First-principles data

gaseous AlH2(OH), name: dihydrido(hydroxo)aluminium by r2SCAN-D4//ωB97X-D3(BJ) (remark: not checked against measurements; the ion is at best metastable) => adiabatic electron affinity E_ea 0.22 eV, vertical electron detachment energy of the anion 0.92 eV